With PBEsol, we obtain for rutile GeO₂ (P4₂/mnm) ([100]–[001] shear strain: +6.75%) a mean distance to the nearest neighbour of 1.853 Å, a shortest distance from O to its first shell of neighbours of 1.853 Å and a longest distance from O to its first shell of neighbours of 1.920 Å.
Calculations on ClMg₂P (R3m) with PBEsol yield a calculated band gap of 0.17 eV.
Calculations on Ga₂InN₃ (Cmc2₁) with PBEsol yield a lattice constant a of 9.905 Å, a lattice constant b of 5.713 Å, a lattice constant c of 5.335 Å, a density of 6.519 g/cm³ and a mean distance to the nearest neighbour of 1.982 Å.
Calculations on a two-dimensional crystal of NbSe₄W (under an in-plane biaxial strain of +1.5%) with PBE yield a work function of 5.35 eV.
Calculations on S₂SeSn₃ (P-3m1) with PBEsol yield a density of 5.660 g/cm³, a mean distance to the nearest neighbour of 2.894 Å, a lattice constant a of 4.103 Å, a lattice constant c of 20.09 Å and a mean distance from the Sn site to its 6 nearest neighbours of 2.901 Å.
Calculations on FeMnO₆Sb₂ (R3) with PET-OMat-S (machine-learned potential) (remark: not the ground state; without LO-TO splitting) yield a highest zone-center phonon of 605 cm-1.
With PET-MAD-S 1.6 (machine-learned potential), we obtain for PbHgSe2 (P3m1) a volume of 34.6 Å³/atom.
With PET-OMat-S (machine-learned potential), we obtain for PtNiGeSi (Pm) a volume of 14.5 Å³/atom.
Calculations on Mo3Ni2Al4 (C222) with LDA yield a volume of 13.7 Å³/atom.
Calculations on O₈Ti₃W (C2/m) ((010) plane strained biaxially by +2.25%, remaining dimensions unchanged) with PBE yield a mean distance to the nearest neighbour of 1.987 Å, a shortest distance from Ti to its first shell of neighbours of 1.974 Å and a longest distance from Ti to its first shell of neighbours of 2.091 Å.
With PBEsol, we obtain for GaN₆Sc₅ (P-6m2) a hole mass (harmonic mean over directions) of 0.309 m_e, a shear modulus (Hill average) of 69.71 GPa, a Young's modulus (Hill average) of 184.2 GPa, a Poisson's ratio (Hill average) of 0.321 and a longitudinal speed of sound in a polycrystal of 8.035 km/s.
With PET-MAD-S 1.6 (machine-learned potential), we obtain for GeHfN₂ (C2/m) a shear modulus (Hill average) of 81.00 GPa, a Young's modulus (Hill average) of 198.1 GPa, a Poisson's ratio (Hill average) of 0.223, a longitudinal speed of sound in a polycrystal of 5.115 km/s, a transverse speed of sound in a polycrystal of 3.054 km/s and an elastic Debye temperature of 424.3 K.
With r2SCAN, we obtain for face-centered cubic Cd (remark: doubtful) a mean Fermi velocity of 15.04 10⁵ m/s.
Calculations on MnS (R-3m) (+1.6% [0001] uniaxial strain, lateral dimensions fixed) with PBE+rVV10L+U yield a magnetic moment of 0.00 μB/atom.
With MACE-MPA-0 (machine-learned potential), we obtain for GaInPSb (R3m) a lowest optical phonon at the zone centre (negative if imaginary) of 47.41 cm⁻¹.
Calculations on CdPtAs2 (R3m) with PBE yield a density of 7.546 g/cm³, a mean distance to the nearest neighbour of 2.466 Å, a lattice constant a of 4.190 Å, a lattice constant c of 19.86 Å and a mean distance from the Cd site to its 4 nearest neighbours of 2.664 Å.